First-principles data

| compound | symmetry | case | method | highest spin moment of any atom [μ_B] |
|---|---|---|---|---|
| defect chalcopyrite CdGa2Te4 | - | neutral Cd monovacancy (VCd), 35-atom cell | RPBE | 0.000 |
| Rb2CrF6 | #225 | - | HSE06 | 2.022 |
| VHf2NbO8 | #82 | - | LAK | 1.840 |
| MnCoFe4O8 | #216 | - | PBEsol | 3.975 |
| diamond (C) | - | neutral H interstitial (H_{i}), 54-atom cell | r2SCAN | 0.135 |
| ScBi2FeO6 | R3 | Ni substituting for Fe, 1 in 4 | PBE | 3.947 |
| NaLiTiCoO4 | #8 | - | PBE | 2.541 |
| MgCd2ZnSe4 | P1 | Bi substituting for Cd (site 2 of 2), 1 in 8 | SCAN | 0.256 |
| TiBr3 | - | nanosheet | r2SCAN | 0.905 |
| spinel Lu2MnS4 | - | - | PBEsol | 4.217 |
| CrNbO4 (100) | #119 | 7.7 Å film | AM05 | 2.753 |
| MnBi2Te4 | #166 | nanosheet, 1 layer | PBE+D3(BJ) | 4.171 |